Computed values

bare W(100), one impact of a neutral 25 eV He atom, incident along the normal, on a line that passes 1.18 Å from W at the top and 1.37 Å from W 1.5 Å below the top, slab at 0 K, depths below the host's highest atom, negative above it / r2SCAN molecular dynamics (remark: one trajectory, not a mean) / depth of the impinging particle after 12.3 fs of simulation time: 0.51 angstrom / depth of the impinging particle after 14.5 fs of simulation time: 1.04 angstrom / depth of the impinging particle after 24.7 fs of simulation time: 1.54 angstrom / depth of the impinging particle after 31.7 fs of simulation time: 0.36 angstrom / depth of the impinging particle after 33.1 fs of simulation time: 0.28 angstrom / depth of the impinging particle after 45.1 fs of simulation time: -1.37 angstrom
InGaZnO4 in the amorphous phase, Zn atom (bonded to 4 O; 3.27 Å from the defect) at interstitial H (charge +1; as a hydroxyl; nearest metals In at 2.6 Å, Ga at 2.7 Å, Zn at 2.7 Å, Zn at 2.8 Å and Ga at 3.0 Å) / r²SCAN (remark: such values missed their lab check; a learned potential made the glass) / ⁶⁷Zn quadrupole coupling constant (C_Q): 15.6 MHz / asymmetry η_Q of the quadrupole coupling tensor: 0.88
amorphous In-Ga-Zn-O (In:Ga:Zn = 5:1:3), O atom (bonded to 2 In and 2 Zn; 2.96 Å from the defect) at an O vacancy (charge 0; the missing O was bonded to 1 Ga and 2 Zn; nearest metals Ga at 1.6 Å, Zn at 1.7 Å, Zn at 1.7 Å, Zn at 3.0 Å and Zn at 3.2 Å) / r²SCAN (remark: not checked against measurements; a learned potential made the glass; with the core hole its sign may differ) / O 1s binding energy shift without final-state effects, relative to the O average in the defect-free film: 0.28 eV / initial-state oxygen 1s core-electron binding energy minus that of the same atom without the defect: 0.03 eV
GaAl7N8 (space group Cm), C on N's site, an ordered alloy, on the 2a site with 3 Al + 1 Ga neighbours at a mean 1.91 Å / r2SCAN with HSE06 band edges + a polaron self-interaction correction (remark: may be too deep; the host's gap may be too narrow; this method missed its lab check) / acceptor ionization energy (0/−): 1.79 eV / transition level ε(0/−) measured down from the CBM: 3.44 eV
isolated neutral V–Kr atom pair, lowest-energy state found, with respect to the isolated atoms / scalar-relativistic Hartree-Fock (remark: not checked against measurements) / interaction energy at a separation of 0.6 Å: 809.2 eV / interaction energy at a separation of 0.7 Å: 499.5 eV / interaction energy at a separation of 0.8 Å: 316.3 eV / interaction energy at a separation of 0.9 Å: 202.5 eV / interaction energy at a separation of 1 Å: 132.5 eV / interaction energy at a separation of 1.1 Å: 88.28 eV
gas-phase reaction SiI4 → SiI3 + I / optB88-vdW//PBE0-D3(BJ) / Δ_rH(298 K): 246.6 kJ/mol
an isolated pair of neutral Fe and Tc atoms, lowest electronic state found, head-on collision, by centre-of-mass energy / scalar-relativistic ωB97M-V (remark: not checked against measurements) / distance of closest approach r_0 at E = 1000 eV: 0.598 angstrom / distance of closest approach r_0 at E = 3000 eV: 0.4186 angstrom
aqueous cleavage of the Si-O bond of Si(OH)-O at a bridgehead of the cage Si(OSiH2O)3SiH (a cluster model of SiO2) by F⁻, plus 3 explicit H2O, etchant conc. 1 M, proceeding associatively / B3LYP-D4/C-PCM (remark: this method missed its lab check) / G(top) − G(bottom) at 25 °C for the two points that set the ωB97M-V barrier: 66.7 kJ/mol
Al(CH3)2ClI* + TaI4* → Ta(CH3)I4* + Al(CH3)ClI* step on the (110) surface of Al3Ta with Al termination / harmonic transition-state theory on RPBE//rev-vdW-DF2 (remark: only an estimate, as no saddle converged) / log10(k_f/s⁻¹) at 200 °C, per site at unit coverages: -14.0 / log10(k_f/s⁻¹) at 300 °C, per site at unit coverages: -9.5 / log10(k_f/s⁻¹) at 400 °C, per site at unit coverages: -6.4 / log10 of the reverse reaction rate per site in s⁻¹ at unit coverages and 300 °C: -1.5
a free-standing (010) film of 6 cation layers cut from non-polar orthorhombic (Pbcn) Hf0.5Zr0.5O2, indexed on a 4.9 × 5.7 × 5.2 Å cell, Hf and Zr in alternate planes, with 2 H2O taken up on each face per 26 Å² cell / r2SCAN on r2SCAN+rVV10 geometries (remark: not checked against measurements; it may have no barrier to the lower form; sensitive to the arrangement of H; only metastable) / absolute electrostatic potential energy difference between the vacuum regions on either side of the slab: 0.58 eV
the gas-phase dissociation Sn(nBu)Cl3 → Sn(nBu)Cl2 + Cl / r2SCAN-D4//ωB97X-D3(BJ) (remark: not checked against measurements) / bond strength (BDE, 0 K): 3.71 eV
normal In-O bond near the interface of a-HfO2 on a-In3GaZn2O8, 2.3 Å into the amorphous In3GaZn2O8 from interface 1, total charge 0, reaction: among the atoms of In-O + HF, a step that breaks O-H and forms O-H / r2SCAN + transition-state theory with a kT/h prefactor (remark: one path at one site in one model; a more direct path may be much lower; not checked against measurements) / log10(k_f/s⁻¹) with zero-point energy correction at 125 °C: -5.6 / log10(k_f/s⁻¹) with zero-point energy correction at 400 °C: 2.2 / zero-point-corrected log10 of the reverse reaction rate in s⁻¹ at 125 °C: -0.4 / zero-point-corrected log10 of the reverse reaction rate in s⁻¹ at 400 °C: 5.3